Simulation summary

According to rev-vdW-DF2 on r2SCAN+rVV10 geometries, the reaction La-O + CH3OH → La-OCH3 + H-O of one molecule with one La-O bond in a-LaAlO3 (for a single typical 2.33 Å bond, target La 7-fold coordinated by O, leaving O attached to 1 Al and 2 La at 98° and 131° to the bond) (remark: barely checked against measurements; a learned potential made the glass; other bonds change too; probably about 0.2 eV too low, to judge by coupled cluster on molecules; the search is unsure in glasses with a metal; the attacked bond doesn't fully break; includes a lasting rearrangement of the glass; a higher saddle may lie on the way) has a transition-state energy (relative to the free gas and the empty glass) of 1.91 eV. At the r2SCAN on r2SCAN+rVV10 geometries level, the reaction Mg-O + H2 → Mg-H + H-O of one molecule with one Mg-O bond in a-MgSiO3 (site picked for a low product: 2.02 Å bond, attacked Mg coordinated by 5 O, leaving O coordinated by 1 Si and 2 Mg at 91°, 137° to the bond) (remark: barely checked against measurements; a learned potential made the glass; other bonds change too; probably about 0.2 eV too low, to judge by coupled cluster on molecules; the search is unsure in glasses with a metal; counted from a lower form of the glass) shows a transition-state energy (relative to the free gas and the empty glass) of 2.37 eV. At the HSE06-D3(BJ)//r2SCAN+rVV10 with a ωB97M-V cluster correction level, the etch step F(g) → F (on the site's own Si), with the surface's Si-Si parted (the first reaction of F• near the Si-Si dimer bond of (*Si)2(*SiF)SiF; biaxially strained by -2%) on dimerized Si(100)-(2×1) with one terminal Si-F bond per dimer atom (simulation box with 1.14 nm² in-plane area) (remark: r2SCAN+rVV10 missed its lab check on barriers; a barrierless path may exist; another bond may react more easily; semilocal DFT tends to lower or remove radicals' barriers; the etchant has already bound at the start; the saddle may be that of another motion) shows a transition-state energy (relative to the separated reactants) of -2.77 eV. According to PBE0-D3(BJ) on r2SCAN+rVV10 geometries, the reaction Si-O + HBr → Si-Br + H-O of one molecule with one Si-O bond in 7 at.% F-doped silica glass (SiOF) modeled as Si36F8O68 (at one 1.59 Å bond picked as typical, with the attacked Si bonded to 1 F and 3 O, and the leaving O to 2 Si at an angle of 153° to the bond) (remark: barely checked against measurements; the glass is a bond-switching model; probably about 0.2 eV too low, to judge by coupled cluster on molecules; the attacked bond doesn't fully break) has a transition-state energy (relative to the free gas and the empty glass) of 1.71 eV and an activation barrier (from the molecule's lowest state beside the bond) of 1.91 eV. According to r2SCAN+rVV10, the reaction In-O + H2S → In-SH + H-O of one molecule with one In-O bond in a-InGaZnO4 (site-averaged over 2 representative bonds) (remark: barely checked against measurements; a learned potential made the glass; probably about 0.2 eV too low, to judge by coupled cluster on molecules; the search is unsure in glasses with a metal; many such bonds gave no path; the molecule may have easier ways to react; at some sites the attacked bond doesn't fully break) has a transition-state energy (relative to the free gas and the empty glass) of 3.23 eV. At the rev-vdW-DF2 on r2SCAN+rVV10 geometries level, the reaction La-O + H2S → La-SH + H-O of one molecule with one La-O bond in a-La2Si2O7 (minimum encountered when sampling such bonds) (remark: barely checked against measurements; a learned potential made the glass; probably about 0.2 eV too low, to judge by coupled cluster on molecules; the search is unsure in glasses with a metal; the molecule may have easier ways to react; the attacked bond doesn't fully break) shows a transition-state energy (relative to the free gas and the empty glass) of -0.36 eV. According to PBE0-D3(BJ) on r2SCAN+rVV10 geometries, the reaction Si-C + HBr → Si-Br + H-C of one molecule with one Si-C bond in amorphous SiOCN with 11% H (modelled as Si40O40N18C10H14) (at one 1.88 Å bond picked as typical, with the attacked Si bonded to 2 O, 1 N and 1 C, and the leaving C to 2 H and 2 Si at angles of 106°, 106° and 129° to the bond) (remark: barely checked against measurements; the glass is a bond-switching model; probably about 0.2 eV too low, to judge by coupled cluster on molecules) has a transition-state energy (relative to the free gas and the empty glass) of 1.62 eV and an activation barrier (from the molecule's lowest state beside the bond) of 2.23 eV. At the HSE06-D3(BJ)//r2SCAN+rVV10 with a CCSD(T) cluster correction level, the etch step (*O)3SiF + HF(g) + NH3(g) → (*O)2SiF2 + *OH + NH3(g) (HF breaking the Si-O back bond, with NH3 as the proton's relay) on α-quartz SiO2(10-10) with 7.6 vicinal silanols per nm² (simulation box with 1.31 nm² in-plane area) (remark: r2SCAN+rVV10 missed its lab check on barriers; a higher saddle may lie on the way; the reference surface relaxed to a lower form) shows a transition-state energy (relative to the separated reactants) of 0.08 eV and a reverse barrier (from the adsorbed products) of 0.15 eV.